Simulation summary

[r2SCAN+rVV10] α-cristobalite SiO2(101) surface with 4.9 single silanol groups per nm², band of the O-H stretch of weakly hydrogen-bonded OH bonded to Si (the higher in wavenumber of 2 such; one mode per cell) at the reacting site after the step O-H* + MoCl5 → O-MoCl4* + HCl, supercell cross-section 1.6 nm² (remark: the product may have lower forms): average length of the stretching bonds = 0.966 angstrom, Cartesian spring constant between the bonded atoms along the internuclear axis = 48.2 eV/Å², H-bond contact distance between H and O = 2.38 angstrom
[GGA-PBEsol] (0001)-oriented β-Si3N4 with 6.0 NH2 and 6.0 NH surface species per nm², band of the Si-N stretch of NH2 bonded to Hf and Si (the higher in wavenumber of 2 such; one mode per cell) at the reacting site after the step N-H* + N-Hf(NH2)3* → (N)2Hf(NH2)2* + NH3 (earlier: HfCl4 binds at N-H and loses Cl as HCl, then NH3 replaces the grafted group's Cl with NH2, releasing HCl (three times)), supercell cross-section 1.5 nm² (remark: the product may have lower forms): average length of the stretching bonds = 1.757 angstrom